{"formula": "(0001)-oriented β-Si3N4 with surface concentrations of 6.0 × 10¹⁴ NH2/cm² and 6.0 × 10¹⁴ NH/cm²", "case": "B atom (in BCl2; bonded to 2 Cl, and to N of the surface) of the adsorbed product of the step N-H* + BCl3 → N-BCl2* + HCl, at a coverage of 0.67/nm²", "xc": "PBEsol ΔSCF on r2SCAN+rVV10 geometries", "remark": "its lab check passed, but had no case like this; the product may have lower forms; less sure, as electrons probably drifted into a level that the hole pulls down", "B 1s XPS peak position on a binding-energy scale zeroed at the adsorbate-free surface's vacuum level and calibrated with one measured line [eV]": 196.20}
{"formula": "tetragonal (P42/nmc) ZrO2 with Ce on 12.5% of the cation sites", "case": "stress-free, one quasi-random Zr28Ce4O64 cell", "xc": "r2SCAN+rVV10", "Z*(Ce), mean [e]": 5.44, "Z*(Zr), mean [e]": 5.51, "Z*(O), mean [e]": -2.75}
{"formula": "monoclinic hafnia", "case": "Y dopant on a Hf site (Y_Hf), using elemental reference phases for the atomic chemical potentials", "xc": "r2SCAN with HSE06 band edges", "remark": "not checked against measurements", "formation energy with the Fermi level at midgap [eV]": 0.84, "favored charge state for the Fermi level at the gap center [e]": -1}
{"formula": "(0001) surface of fluorinated α-Al2O3, 15.3 F atoms/nm²", "case": "ligand transfer F* + HCl → Cl* + HF, which hands Cl to a top Al atom (originally bonded to 3 O and 3 F), cell area 1.37 nm²", "xc": "HSE06-D3(BJ)//r2SCAN+rVV10", "remark": "r2SCAN+rVV10 missed its lab check on barriers; a lower path may exist", "intrinsic activation energy (relative to the adsorbed reactant) [eV]": 3.28, "saddle-point energy relative to the separated reactants [eV]": 3.11, "reverse barrier from the adsorbed products [eV]": 2.27, "overall barrier height with desorption, max(Ej − Ei) for state j after state i [eV]": 3.28}
{"formula": "gas-phase reaction Si(OH)(OtBu)3 + NH3 → Si(NH2)(OH)(OtBu)2 + tBuOH", "xc": "transition-state theory on PBE0-D3(BJ)", "remark": "not checked against measurements; the barrier from the reactants' complex may be much higher", "log10 of the pseudo-first-order rate coefficient (s⁻¹) at 200 °C under 100 Pa of the co-reactant": -11.8, "log10 of the pseudo-first-order rate coefficient (s⁻¹) at 300 °C under 100 Pa of the co-reactant": -9.5, "log10 of the pseudo-first-order rate coefficient (s⁻¹) at 400 °C under 100 Pa of the co-reactant": -7.8}
{"formula": "ordered Hf0.5Zr0.5O2", "sg": "P-1", "case": "Mg at an interstitial site (Mg_i), ordered alloy, chemical potentials referenced to the elemental phases", "xc": "r2SCAN with HSE06 band edges", "remark": "a lower state may be missing; not checked against measurements", "formation energy with the Fermi level at midgap [eV]": -0.66, "favored charge state for the Fermi level at the gap center [e]": 2}
{"formula": "a-InGaZnO (In:Ga:Zn = 2:1:2)", "case": "O atom (neighbours Ga at 1.96 Å (which has 4 O), Ga at 1.97 Å (5 O), In at 2.43 Å (6 O), In at 2.44 Å (7 O); 2.55 Å from the defect) at interstitial H (charge -1; as H on metal; nearest metals Ga at 1.7 Å, In at 1.9 Å, In at 3.0 Å, Ga at 3.0 Å and In at 3.2 Å)", "xc": "HSE06 ΔSCF on r2SCAN geometries", "remark": "not checked against measurements; a learned potential made the glass; usually not the lowest form at this charge; without the cell's charged background, about 0.2 eV higher per unit of positive charge", "EB(O 1s) − ⟨EB(O 1s, defect-free film)⟩ [eV]": -0.76}
{"formula": "an isolated pair of neutral Be and Te atoms", "case": "lowest electronic state found, relative to the separate atoms", "xc": "scalar-relativistic r2SCAN", "remark": "not checked against measurements", "interaction potential at an internuclear distance of 0.9 Å [eV]": 67.47, "interaction potential at an internuclear distance of 1 Å [eV]": 44.66, "interaction potential at an internuclear distance of 1.1 Å [eV]": 29.92, "interaction potential at an internuclear distance of 1.2 Å [eV]": 19.79, "interaction potential at an internuclear distance of 1.3 Å [eV]": 12.56, "interaction potential at an internuclear distance of 1.4 Å [eV]": 7.350}
{"formula": "4H-SiC(11-20) that is otherwise covered with H", "case": "reaction CH3* → CH2* + H* (decomposition of an adsorbed fragment; the group's H moves to a surface C atom that is bonded to its site) at two bonded surface atoms (Si-CH3 and bare C), surface supercell of 1.07 nm²", "xc": "transition-state theory on r2SCAN+rVV10", "remark": "this method missed its lab check on barriers", "lg(k/s⁻¹) at 1100 °C": 6.5, "lg(k/s⁻¹) at 1350 °C": 7.5, "lg(k/s⁻¹) at 1600 °C": 8.3}
{"formula": "indium(III) arsenide", "sg": "P6_3mc", "case": "(10-10) inversion domain boundary with the IDB* structure", "xc": "PBEsol on r2SCAN geometries", "remark": "not checked against measurements", "fault energy per unit area [mJ/m²]": 143}
{"formula": "bare W(110) surface", "case": "reaction aniline → C6H6N* + H* (by C-H scission), supercell area of 1.13 nm²", "xc": "RPBE//r2SCAN+rVV10", "remark": "not checked against measurements", "reaction energy to the adsorbed products, relative to the separated reactants [eV]": -1.38}
{"formula": "4H-SiC/SiO2 heterostructure formed on the polar faces", "case": "Si atom (bonded to 1 O at 1.69 Å, 1 H at 1.72 Å and 3 C at 1.90 to 1.91 Å; bonded to the added H; 0.8 Å into the 4H-SiC from the interface at the Si face (0001) of 4H-SiC) at interstitial H (charge -1; 2.5 Å into the 4H-SiC from the interface at the Si face (0001) of 4H-SiC) in a stack", "xc": "r2SCAN ΔSCF on HSE06 geometries", "remark": "atoms' shifts narrowly missed their lab check; one small model of the interface; the frozen core made Si's shifts 12% too large in test molecules", "ΔEB(Si 2p) relative to the mean EB inside the 4H-SiC without the defect [eV]": -0.30}